DFT results

rev-vdW-DF2 gives CH adsorbed on Ru(0001) precovered with 5.9 I per nm² (1.02 nm² cell) a shortest bond from adsorbate C to surface Ru of 1.97 Å and a C-H bond length within the adsorbate of 1.10 Å.